A (101) slab of tetragonal VCu₂ in #139 (9.8 Å film) was studied in MS-PBEl, where its E_vac − EF equals 4.36 eV.
Within SG4, V(Al)⁰ (next to 8 Al and 4 Ti) in tetragonal TiMoAl₄ in #119 (48-atom cell, from the pure elements) (remark: doubtful: it includes the strain energy of another functional's geometry) is found to have an energy of formation of 1.82 eV.
V(N)⁰ (site 3 of 4) in orthorhombic TaW₃N₄ in #25 (32-atom cell) was studied in r2SCAN, where its DOS within ~0.4 eV of EF equals 0.403 states/eV per atom.
Within SCAN, Ti3VN4 in Pm-3m is found to have an atomic volume of 9.4 Å3/atom.